crystal & symmetry & method & remark & total magnetic moment per atom [μ_B/atom] & measured \\
\hline
Ba1 O6 Pa1 U1 & P4_2/mmc & r2SCAN+U & the magnetic order is undecided & 0.11 & - \\
La3 Sb5 Ti1 & P6_3/mcm & r²SCAN & - & 0.00 & - \\
Li1 N3 Ti2 & C2/m & r²SCAN & - & 0.00 & - \\
LiBiF6 (lithium hexafluorobismuthate) & P4_2/m & r²SCAN & - & 0.00 & - \\
Br2 Cl2 O4 Si3 & I-4 & r²SCAN & - & 0.00 & - \\
LuPaIr2 & Amm2 & r²SCAN & - & 0.00 & - \\
Mo1 Ni1 Si1 & P-62m & r²SCAN & - & 0.00 & - \\
GaIrO4 & Cmmm & r²SCAN & - & 0.00 & - \\
CrB-type YCo & Cmcm & GGA-PBE & - & 0.00 & YCo (amorphous): saturation moment per atom = 0.3 μB (film, 4.2 K) \\
La3 Sn4 & Cmcm & GGA-PBE & - & 0.00 & - \\
Mn2O3 & Iba2 & r2SCAN+U & - & 0.00 & - \\
Ag2 Au1 Ba3 Bi3 & P6_3/mmc & r²SCAN & - & 0.00 & - \\
Ba1 Fe4 P4 Rb1 & Cmmm & r²SCAN & - & 0.00 & - \\
mimetite (Pb5(AsO4)3Cl) & - & r2SCAN+rVV10 & - & 0.00 & - \\
C2 F1 Gd4 N1 & R3m & r²SCAN & the magnetic order is undecided & 3.50 & - \\
Al2 F9 V1 & P-3m1 & r2SCAN+U & the magnetic order is undecided & 0.17 & - \\
Ca1 F6 Mg1 Na2 & R3 & r2SCAN0 & - & 0.00 & - \\
F6 In1 Na1 Tl2 & Fm-3m & r2SCAN+rVV10 & - & 0.00 & - \\
Mo1 Ti1 V1 & Pnma & r²SCAN & - & 0.00 & - \\
Be1 Ga3 Sb1 Te4 & P1 & r²SCAN & - & 0.00 & - \\
As2 Li4 Sr1 & R-3m & GGA-PBE & - & 0.00 & - \\
Be2SiO4 (beryllium orthosilicate) & Pnnm & r²SCAN & - & 0.00 & - \\
Al8 Ni7 Si8 Ti6 & Fm-3m & r²SCAN & the magnetic order is undecided & 0.03 & - \\
Ge2 N3 Na1 & Imm2 & r²SCAN & - & 0.00 & - \\